Simulation summary

Formula	Space group	Case	Functional	Remark	Defect pairing energy (negative when pairing is favourable) [eV]
monoclinic Ca₄Pt₈Al₅GaSi₂	C2, No. 5	short dopant–dopant distance	DFT-HSE06	doubtful: it includes the strain energy of another functional's geometry	0.004
triclinic SrNi₁₀Au₂B₆	P1, No. 1	two widely spaced dopants	DFT-HSE06	doubtful: it includes the strain energy of another functional's geometry	-0.119
Sc4InGaON5	P1	close pair	DFT-r2SCAN	-	0.442
tetragonal Mn₈Al₇As	I4/mmm, No. 139	short dopant–dopant distance	DFT-PBEsol	doubtful	-0.168
triclinic Pd₆Bi₅AsSb₂	P1, No. 1	short dopant–dopant distance	rev-vdW-DF2	doubtful: it includes the strain energy of another functional's geometry	-0.287
orthorhombic GaAl₅GeBN₈	Fmm2, No. 42	two widely spaced dopants	BEEF-vdW	doubtful: it includes the strain energy of another functional's geometry	-0.804
triclinic In₃Ga₉Al₁₂Ge₂As₂₂	P1, No. 1	short dopant–dopant distance	DFT (LDA)	doubtful: it includes the strain energy of another functional's geometry	-0.259
Ir4ZnSn7	Amm2	middle pair	PET-MAD-S 1.6 (machine-learned potential)	-	-0.034
triclinic Na₆Np₂O₇N	P1, No. 1	two widely spaced dopants	DFT-PBEsol	doubtful: the reference from which the result counts may be unsound	0.050
trigonal ordered Hf₀.₂₅Zr₁.₇₅S	P3̄m1, No. 164	mid pair	MACE-MPA-0 (machine-learned potential)	-	0.012
triclinic AlGe₉Si₂	P1, No. 1	short dopant–dopant distance	GFN1-xTB (tight binding)	-	0.004
triclinic Ta₉As₂Te₁₆	P1, No. 1	short dopant–dopant distance	r2SCAN+rVV10+SOC	doubtful: it includes the strain energy of another functional's geometry	0.058
cubic Co₈Al₇W	Fd3̄m, No. 227	two widely spaced dopants	r2SCAN+rVV10	doubtful: it includes the strain energy of another functional's geometry	-0.182
monoclinic CdAg₅Al₁₀	Cm, No. 8	short dopant–dopant distance	DFT-HSE06	doubtful: it includes the strain energy of another functional's geometry	-0.214
orthorhombic Sc₂₅Cd₂N₂₇	Immm, No. 71	short dopant–dopant distance	PET-OMat-S (machine-learned potential)	-	0.342
monoclinic Be₈PO₇	Cm, No. 8	short dopant–dopant distance	r2SCAN0	doubtful: it includes the strain energy of another functional's geometry	-4.815
monoclinic Cd₂Sn₄Zn₂O₇N	Cm, No. 8	mid pair	rVV10	doubtful: the reference from which the result counts may be unsound	-0.841
triclinic Nb₁₀LiGa₇	P1, No. 1	mid pair	DFT-r2SCAN	doubtful: the cells may differ in a second way, such as a distortion that only some of them made, so their differences needn't come from the stated change	0.001
monoclinic In₈MgSe₇	Cm, No. 8	mid pair	MACE-MPA-0 (machine-learned potential)	doubtful: it includes the strain energy of another functional's geometry	-0.373
Al4GaB7P12	P3m1	middle pair	PET-MAD-S 1.6 (machine-learned potential)	-	-0.548
monoclinic Ti₈Ta₂Al₄C₅Cl	Cm, No. 8	two widely spaced dopants	DFT-PBEsol	doubtful: the reference from which the result counts may be unsound	0.299
triclinic Na₄Ca₂Ge₂ICl₁₁	P1, No. 1	short dopant–dopant distance	DFT-PBEsol	-	0.008
triclinic Cs₆Li₉S₂Br₁₃	P1, No. 1	two widely spaced dopants	DFT (LDA)	doubtful: it includes the strain energy of another functional's geometry	-0.244
triclinic Co₇Al₁₁Ge	P1̄, No. 2	two widely spaced dopants	PET-OMAD-S (machine-learned potential)	-	0.030